Simulation summary

DFT-HSE06 run on rhombohedral MgIn₂PbCl₆ (space group R3, no. 146) (remark: without LO-TO splitting) finished: top optical phonon = 259 cm⁻¹
DFT-PBEsol run on trigonal Hg₄STe₃ (space group P3m1, no. 156) (remark: without LO-TO splitting) finished: top optical phonon = 238 cm⁻¹
PET-MAD-S 1.6 (machine-learned potential) run on rhombohedral Mg₂HgZnTe₄ (space group R3m, no. 160) (remark: without LO-TO splitting) finished: top optical phonon = 287 cm⁻¹
r2SCAN+D3(BJ) run on Cu2SbAsS8 (space group C2), on the lattice of Cu2SbPS8 (remark: without LO-TO splitting) finished: top optical phonon = 465 cm⁻¹
DFT-PBEsol run on Cs3AuBr2 (space group I4/mmm), on the lattice of Cs3AuI2 (remark: without LO-TO splitting) finished: top optical phonon = 64 cm⁻¹
DFT-r2SCAN run on Sr2CdPSb (space group Cmc21) (remark: without LO-TO splitting) finished: top optical phonon = 234 cm⁻¹
PET-OMat-S (machine-learned potential) run on hexagonal Ni₂Co₃Pd (space group P6̄m2, no. 187), -1.5% biaxial strain in the (11-20) plane, other dimensions held (remark: without LO-TO splitting) finished: top optical phonon = 305 cm⁻¹
DFT-PBEsol run on monoclinic Cd₃HgSTe₃ (space group Pm, no. 6), at 3 GPa (remark: without LO-TO splitting) finished: top optical phonon = 271 cm⁻¹